Calculated properties

Calculations on a sheet of MoW₂Te₆ with DFT (LDA) (remark: doubtful: the cell and its end members may not have kept one structure) yield an alloy formation energy referenced to the corresponding MoTe₂ and WTe₂ sheets of -0.897 meV per atom.
With HSE06@PBE, we obtain for the (010) surface of fergusonite YNbO4 [C2/c] (16.4 Å film) a VBM depth below vacuum of 8.3 eV.
With PW91, we obtain for ordered Al₁.₅Ga₀.₅O₃ [Pm, monoclinic] (remark: doubtful: it includes the strain energy of another functional's geometry) a ΔEf of -2.7 eV per atom.
With WC, we obtain for S incorporated on the O sublattice (site 2 of 5) in ordered Cd₀.₄Zn₀.₆O [Cm, monoclinic] (1 in 15) (remark: doubtful: it includes the strain energy of another functional's geometry) a substitution energy E_sub of 1.6 eV.
With DFT-PBEsol, we obtain for a (0001) film of VSi₂ (vanadium disilicide) (about 8 Å thick, with Ta for the outermost V) a mean nearest-neighbour distance of 2.499 Å, a vertical distance between the top and bottom atoms of 6.492 Å and a minimum distance d_min from a substitution site to any atom in the rest of the slab of 2.528 Å.
Calculations on a sheet of As₂Se₃ (diarsenic triselenide) [P2₁/c, monoclinic] (2 layers) with PBE+D3(BJ) yield a cleaving energy of 0.5 J m⁻².
With DFT-HSE06, we obtain for the (11-20) surface of Cd₄SSeTe₂ [R3m, rhombohedral] (6.6 Å film) a calculated smallest valence-to-conduction band gap at the same k-point of 2.306 eV.
Calculations on InAlO3 [R32] with DFT-PBE yield an isotropic shear modulus μ (Hill approximation) of 84.42 GPa, a Young's modulus (Voigt–Reuss–Hill average) of 220.1 GPa, an elastic tensor component C11 of 331.2 GPa, an elastic tensor component C12 of 157.4 GPa, an elastic tensor component C13 of 108.7 GPa and an elastic tensor component C33 of 285.0 GPa.